Calculated properties

## B2 YAu (Pm-3m)
DFT (PBE) results
density of states within about 0.2 eV of the Fermi level: 0.594 states/eV per atom
mean Fermi velocity: 6.125 10⁵ m/s

## CaGaSiH (P3m1), -1.5% (0001) biaxial strain
DFT (PBEsol) results
elastic constant C44: 43.07 GPa
energy relative to the unstrained cell: 4.925 meV/atom
Poisson's ratio (Hill average): 0.209
longitudinal speed of sound in a polycrystal: 6.009 km/s
transverse speed of sound in a polycrystal: 3.646 km/s
elastic Debye temperature: 475.1 K

## wurtzite AlN (P63mc), at 8 GPa
GW (G0W0 from PBE) results
calculated band gap: 6.17 eV
expt.: AlN (wurtzite, P63mc) at ambient pressure: band gap 6.2 eV (298 K)

## cubic rubidium magnesium fluoride
GW (G0W0 from PBEsol) results
calculated smallest direct gap: 11.40 eV